Computed values

Zr4NiP (P4/mcc) by HSEsol -> electronic DOS in a window of about ±0.4 eV centered on the Fermi energy 0.634 states/eV per atom